Calculated properties

At the PET-OMat-S (machine-learned potential) level, AlB3PAs3 (space group No. 6) shows an E_f of 0.02 eV atom⁻¹.
According to rMS-RPBEl, Cu6InAl (space group P-6m2) has an E_f of -0.09 eV atom⁻¹.
At the r²SCAN level, HfTa2W3 (space group Cmm2) shows an E_f of 0.06 eV atom⁻¹.
According to GGA-PBEsol, TaWRe2P4 (space group No. 42) has an E_f of -0.48 eV atom⁻¹.
According to MACE-MPA-0 (machine-learned potential), Nb4Rh4Bi3Sb (space group No. 215) has an E_f of -0.14 eV atom⁻¹.
At the r²SCAN+SOC level, BaPt5 (space group No. 191) shows an E_f of -0.53 eV atom⁻¹.
According to MS0, Sb6WO12 (space group No. 148) has an E_f of -1.53 eV atom⁻¹.
At the vdW-DF-cx level, Li2CrOCl5 (space group No. 8) (remark: doubtful: it includes the strain energy of another functional's geometry) shows an E_f of -1.56 eV atom⁻¹.
According to AM05, Ga8P4As3Sb (space group No. 156) has an E_f of -0.30 eV atom⁻¹.
According to rSCAN, CsPdCl3 (space group No. 12) (remark: doubtful: it includes the strain energy of another functional's geometry) has an E_f of -1.30 eV atom⁻¹.
At the r²SCAN level, Ti4VIr3 (space group No. 139) shows an E_f of -0.84 eV atom⁻¹.
According to DFT-LDA, Y2CuGa (space group No. 225) has an E_f of -0.45 eV atom⁻¹.
According to rSCAN, LiFeBr4 (space group No. 65) (remark: doubtful: it includes the strain energy of another functional's geometry) has an E_f of -1.10 eV atom⁻¹.
According to MS2, TaMoSi (space group P-62m) has an E_f of -0.46 eV atom⁻¹.
According to r²SCAN, YScCu2O2Te2 (space group No. 99) has an E_f of -1.93 eV atom⁻¹.
At the BEEF-vdW level, SrAuSn (space group P4/nmm) shows an E_f of -0.59 eV atom⁻¹.
At the TM level, Sr4Br3Cl5 (space group Pm) shows an E_f of -2.53 eV atom⁻¹.
According to DFT-LDA, Sn3Te5Se (space group R3) has an E_f of -0.15 eV atom⁻¹.
According to r²SCAN, SrAgRhH6 (space group F-43m) has an E_f of -0.36 eV atom⁻¹.
At the rVV10 level, CAsO3 (space group No. 166) shows an E_f of -1.04 eV atom⁻¹.
At the PET-OMat-S (machine-learned potential) level, YScZn2 (space group No. 225) shows an E_f of -0.36 eV atom⁻¹.
At the vdW-DF3-opt1 level, WRh (space group No. 51) shows an E_f of -0.19 eV atom⁻¹.
According to r²SCAN, HfZrS3Te (space group No. 156) (remark: doubtful: it includes the strain energy of another functional's geometry) has an E_f of -1.61 eV atom⁻¹.
At the r²SCAN+SOC level, Sc2Ag4Cu2B (space group No. 139) shows an E_f of 0.11 eV atom⁻¹.
According to GGA-PBEsol, Co2Si3Ge (space group Pn-3m) has an E_f of -0.46 eV atom⁻¹.
At the r²SCAN+rVV10 level, B7N4As3 (space group No. 119) shows an E_f of -0.22 eV atom⁻¹.
At the PET-OMAD-S (machine-learned potential) level, BaSrCd2Zn2 (space group No. 164) shows an E_f of -0.24 eV atom⁻¹.
According to PBEsol+D3(BJ), Na2Ca2SbBi (space group No. 99) has an E_f of -0.62 eV atom⁻¹.
At the optB86b-vdW level, Zr2CdC (space group P63/mmc) shows an E_f of -0.61 eV atom⁻¹.
According to HSE, rubidium niobate (space group No. 160) has an E_f of -2.51 eV atom⁻¹.
According to HSE, AgGeNO (space group No. 59) (remark: doubtful: it relaxed to a cell whose proportions differ from the given one's by over 8%) has an E_f of -0.15 eV atom⁻¹.
According to optB88-vdW, AuSb (space group No. 139) has an E_f of -0.03 eV atom⁻¹.